{"formula": "Y2Co2SnGeC", "sg": "Cm", "xc": "HSE06", "calculated band-gap energy [eV]": 0.0}
{"formula": "monoclinic C15H13N5O2", "sg": "Pc, monoclinic", "xc": "HSE06", "calculated band-gap energy [eV]": 3.5}
{"formula": "La(OH)Se", "sg": "P21/m", "xc": "r2SCAN", "calculated band-gap energy [eV]": 2.8}
{"formula": "MgIn2Bi", "sg": "P4/mmm", "xc": "r2SCAN+rVV10", "calculated band-gap energy [eV]": 0.0}
{"formula": "orthorhombic SSi", "sg": "Cmc21, orthorhombic", "xc": "GW (G0W0 from r2SCAN)", "calculated band-gap energy [eV]": 1.2}
{"formula": "monoclinic Mn2Na2Se6Ta", "sg": "C2/m, monoclinic", "xc": "r2SCAN", "calculated band-gap energy [eV]": 0.0}
{"formula": "cubic MnO6Pb2Te", "sg": "Fm-3m, cubic", "xc": "HSE06", "calculated band-gap energy [eV]": 2.4}
{"formula": "orthorhombic BiC4N4RbS4", "sg": "P21212, orthorhombic", "xc": "r2SCAN", "calculated band-gap energy [eV]": 3.0}
{"formula": "rhombohedral N4P2Zn", "sg": "R-3, rhombohedral", "xc": "HSE06", "calculated band-gap energy [eV]": 5.9}
{"formula": "monoclinic FI6Li4V", "sg": "Cm, monoclinic", "xc": "HSE06", "calculated band-gap energy [eV]": 1.9}
{"formula": "monoclinic ordered K2.5Na0.5CeS3O12", "sg": "C2/m, monoclinic", "xc": "HSE06", "calculated band-gap energy [eV]": 4.8}
{"formula": "tetragonal Cl7Cr2Tl3", "sg": "I4/mmm, tetragonal", "xc": "HSE06", "calculated band-gap energy [eV]": 0.0}
{"formula": "monoclinic Ge2MgNa4S6", "sg": "C2, monoclinic", "xc": "r2SCAN", "calculated band-gap energy [eV]": 3.0}
{"formula": "triclinic C12H17Cl2N2O3Re", "sg": "P1, triclinic", "xc": "HSE06", "calculated band-gap energy [eV]": 2.6}
{"formula": "Sc4MnPt5", "sg": "P4/mmm", "xc": "r2SCAN", "calculated band-gap energy [eV]": 0.0}
{"formula": "monoclinic Ca2O6WY", "sg": "P21/c, monoclinic", "xc": "HSE06", "calculated band-gap energy [eV]": 1.1}